formula, symmetry, case, theory, remark, result, expt.
NiSr, P63/mmc, -, PBEsol+DMFT, -, theoretical band gap 0.00 eV, -
AcSCl, F-43m, -, r2SCAN, without LO-TO splitting, highest zone-center phonon frequency 221 cm⁻¹, -
Rb2Li2MgZnSe4, C222, -, optB86b-vdW, -, formation energy -1.23 eV per atom, -
HgZn4MgSe4Te2, Cm, -, PBEsol, -, volume 25.8 Å³ per atom, -
RhCu2, C2/m, -, r2SCAN, -, volume 12.4 Å³ per atom, -
Pt3AgCa2, R-3m, -, HISS, -, density of states within about 0.2 eV of the Fermi level 0.395 states/eV per atom, -
carborundum, P42/mnm, +1.6% biaxial strain in the (001) plane, r2SCANh, -, theoretical smallest direct gap 4.105 eV, "unstrained SiC (cubic, F-43m): smallest direct gap 6.0 eV (300 K)"
Ba5In, P4/mmm, -2.4% biaxial strain in the (100) plane, rev-vdW-DF2, -, density of states within about 0.2 eV of the Fermi level 1.499 states/eV per atom, -
ordered Ta0.5Nb0.5As0.5Sb0.5, Pc, -, r2SCAN, -, lowest optical phonon at the zone centre (negative if imaginary) 84.78 cm⁻¹, -
Ca2LiAsO, P4/mmm, -, PBEsol, -, volume 17.5 Å³ per atom, -
MoTiS3Se, P3m1, -, vdW-DF-cx, -, volume 18.7 Å³ per atom, -
vacancy-ordered double perovskite rubidium hexachlorostannate(IV), Fm-3m, "+2% uniaxial strain along [001], other dimensions held", PBEsol, -, static dielectric constant 8.5, -
ZnRb2Cl2Br2, I4/mmm, -, LDA, -, elastic constant C13 15.77 GPa; elastic constant C33 48.83 GPa; elastic constant C44 3.68 GPa; Poisson's ratio (Hill average) 0.343; longitudinal speed of sound in a polycrystal 3.143 km/s; transverse speed of sound in a polycrystal 1.535 km/s, -
Nb4GeC2Sb, P-6m2, -, r2SCAN, -, resistivity from phonons at 300 K (in the basal plane) 39.92 μΩ cm; resistivity from phonons at 300 K (along c) 31.68 μΩ cm; electron-phonon coupling constant λ 0.749; electrons' mean free path at 300 K 3.920 nm, -
Mg3Sc3Cu2, P-62m, -, PET-OMat-S (machine-learned potential), -, bulk modulus 59 GPa, -
RhPdZnAl, P4mm, at 6 GPa, N12, -, volume 13.1 Å³ per atom, -